Simulation summary

| formula | functional | remark | result |
|---|---|---|---|
| ZnSe with 44% ZnS, doped with 10^17 cm⁻³ Na, grown at 1000 °C with anion share 0.95 | VASP (PBEsol with hybrid band edges) | - | log10 concentration at the solubility limit (at./cm³) 17.95; supersaturation Δμ -0.258 eV |
| 400 °C-annealed GaAs with a GaSb content of 9% and zinc doping of 10^18.05 cm⁻³ (growth conditions: 675 °C, anion share 0.8, 10^−1 bar hydrogen) | Our DFT code (r²SCAN) | - | log10 concentration at the solubility limit (at./cm³) 20.47; supersaturation Δμ -0.982 eV |
| 10^20.25 cm⁻³ Be-doped CuGaS$_2$ from growth at 950 °C, Cu share 1 and anion share 1 | VASP (PBEsol) | - | log10 concentration at the solubility limit (at./cm³) 20.73; supersaturation Δμ -0.132 eV |
| 10^19.3 cm⁻³ Mg-doped CuAlO$_2$ from growth at 1060 °C, Cu share 0 and anion share 1 | VASP (PBEsol) | a lower limit | log10 concentration at the solubility limit (at./cm³) 21.50 |